Simulation summary

Compound  Symmetry  System  Method  Mean density of states in a window of roughly ±0.2 eV centred on EF [states/eV per atom]
(10-10)-oriented Mg₂Pd₃Sn surface  P-3m1  11.7 Å film  r²SCAN+D3(BJ)  0.352